crystal, case, method, remark, ⁷¹Ga quadrupole coupling C_Q (eQV_zz/h) [MHz]
amorphous form of InGaZnO4, "Ga atom (bonded to 4 O at 1.83 to 1.88 Å), pristine, quenched model 4", LAK on r2SCAN geometries, such values missed their lab check; a learned potential made the glass, 15.6